Calculated properties

## clean Cu(111) surface, reaction Hf(NEtMe)4 → C12H31HfN4* + H* (by C-H scission; Hf(NEtMe)4 = tetrakis(ethylmethylamido)hafnium) at a full inhibitor layer of ethanol (bound by EtOH → C2H5O* + ½ H2; 4.7 per nm²), less one molecule per cell,, in-plane cell area 1.48 nm², pressure of the gas 10 Pa
transition-state theory on rev-vdW-DF2//r2SCAN+rVV10 results
remark: not checked against measurements; a product has no bond to the surface, and might desorb; with estimated vibrations
log10 of the reverse rate constant in s⁻¹ (250 °C): 11.0

## ZrO2 [P42/nmc], tetragonal structure, in shear on (010) along [100], other stresses relaxed
DFT-r2SCAN results
remark: not checked against measurements; approximate; only a few wavevectors were tested
true stress at the first instability (an elastic one): 12.3 GPa
engineering shear strain at the first instability: 7.5 %